DFT results

According to PET-OMat-S (machine-learned potential), BiPdSb (#2) has an energy of formation of -0.23 eV per atom.
According to MACE-MPA-0 (machine-learned potential), Bi$_2$HgSr$_2$ (#72) has an energy of formation of -0.66 eV per atom.
According to MACE-MPA-0 (machine-learned potential), Bi$_3$Ga$_2$In (#156) has an energy of formation of 0.02 eV per atom.
According to SCAN, In$_2$ScYN$_4$ (#160) (remark: doubtful: it includes the strain energy of another functional's geometry) has an energy of formation of -1.00 eV per atom.